| Crystal | Space group | System | Method | Remark | Result |
|---|---|---|---|---|---|
| Co3Mo2Rh3 | P-6m2 | Co_{Mo}^{0} (site 2 of 2), vs. pure elements, 24 atoms/cell | PET-OMat-S (machine-learned potential) | - | E_f 0.88 eV |
| WCr | Pm-3m | (110) surface, 10.6 Å film | HSE06 hybrid DFT | - | theoretical band gap Eg 0.00 eV |
| AlGaIn10P12 | Cm | - | HSE06 hybrid DFT | - | theoretical band gap Eg 1.60 eV |
| Ru2NiB2 | P4/mbm | neutral B vacancy, 40-atom cell | r2SCAN meta-GGA | - | electronic DOS in a window of about ±0.4 eV centered on the Fermi energy 0.625 states/eV per atom |
| BaMgPt2In | I-4m2 | - | r2SCAN meta-GGA | - | electronic DOS in a window of about ±0.4 eV centered on the Fermi energy 0.455 states/eV per atom |
| AgInScY | F-43m | In_{Ag}^{0}, 32 atoms/cell | optB88-vdW | - | electronic DOS in a window of about ±0.4 eV centered on the Fermi energy 0.864 states/eV per atom |
| MgNi2P2 | I4/mmm | Al substituting for Ni, 1 in 10 | HSE06 hybrid DFT | - | energy of substitution 1.15 eV |
| Co3Fe3Ni2 | Fmmm | - | MACE-MPA-0 (machine-learned potential) | - | formation energy -0.01 eV/atom |
| Mo3Cr | P4/mmm | - | GGA-PBEsol | without LO-TO splitting | top zone-centre optical mode 271 cm-1 |
| CoPt8 | I4/mmm | (110) face, film thickness 17.5 Å | GGA-PBEsol | - | electronic DOS in a window of about ±0.2 eV centered on the Fermi energy 1.427 states/eV per atom; spin polarisation near the Fermi level -26.20 %; largest local magnetic moment (spin contribution) 2.133 μ_B |
| BN2Ti4 | Cmcm | C_{N}, 1 out of 12 | HSE03 | - | electronic DOS in a window of about ±0.4 eV centered on the Fermi energy 0.350 states/eV per atom |
| thortveitite-type Cd2O7V2 | - | - | r2SCAN meta-GGA | - | average electron effective mass 1.53 mₑ |
| Al8CaSr3 | P3m1 | - | WC | - | electronic DOS in a window of about ±0.4 eV centered on the Fermi energy 0.497 states/eV per atom |
| Heusler Co2GeMn | - | Cu_{Mn}, 1 out of 8 | r2SCAN meta-GGA | doubtful: the average over energy may be far from the value at the Fermi level itself, and can even change the other way | spin polarisation near the Fermi level 24.44 % |
| AgPS4 | P-1 | neutral S vacancy (site 2 of 4), 36-atom cell, from the pure elements | r2SCAN+D3(BJ) | - | E_f 0.96 eV |
| AlAsIn2Sb2 | P3m1 | Si_{Al} (next to 4 Sb), x_Si = 25% | GGA-PBEsol | doubtful | net spin magnetisation per cell 0.157 μ_B; largest local magnetic moment (spin contribution) 0.053 μ_B |
| Mg3S2SeTeZn | Pmm2 | - | GGA-PBEsol | - | volume 24.8 Å³ per atom |
| Al4S4TeSe | Cm | - | SevenNet-l3i5+D3(BJ) (machine-learned potential) | - | Voigt–Reuss–Hill shear modulus 19.62 GPa; modulus of elasticity (Hill average) 48.75 GPa; maximum phonon frequency at Γ (simulation cell) 468.1 cm-1; mixing enthalpy with respect to C2/m Al2S2Se and C2/m Al2S2Te 3.606 meV atom⁻¹; νH 0.242 |
| VMoPt4 | Pmmm | - | GGA-PBEsol | - | reflectivity R(λ = 589 nm) 66.12 %; n(589 nm) 5.054; extinction coefficient at 589 nm 4.797; n(193 nm) 1.173; extinction coefficient at 193 nm 2.061 |
| In2PdZr | P4/mmm | In_{i}^{0}, 32 atoms/cell | r2SCAN meta-GGA | - | largest displacement of a host atom 1.222 Å |
| In5GaNP4As | R3 | - | PET-OMAD-S (machine-learned potential) | - | C44 27.28 GPa; maximum phonon frequency at Γ (simulation cell) 465.2 cm-1; mixing enthalpy with respect to R3 In6NP4As and R3 Ga6NP4As -13.22 meV atom⁻¹; νH 0.302; empirically estimated Vickers hardness 4.897 GPa; vL (polycrystal) 4.704 km s⁻¹ |
| AsBe4N6Sb | Cm | - | PET-OMat-S (machine-learned potential) | - | B0 169 GPa |
| In7P5Sb2 | P1 | neutral H interstitial, 28-atom cell, from the pure elements | r2SCAN meta-GGA | doubtful | E_f 1.54 eV |
| Al2CoCu7 | Pm | - | PET-OMat-S (machine-learned potential) | - | polycrystalline transverse sound velocity 2.448 km s⁻¹; Debye characteristic temperature from elastic data 354.4 K |